DFT results

crystal  case  method  remark  activation barrier from the adsorbed reactant [eV]
reaction Co(acac)3* → Co(CH3C(O)CHC(CH2)O)(acac)2* + H* on Si-terminated CoSi2(111) precovered with 16.1 Si per nm²  1.49 nm² cell, acac: acetylacetonate  RPBE//rev-vdW-DF2  the reactant is unbound in this method, so this means little  2.16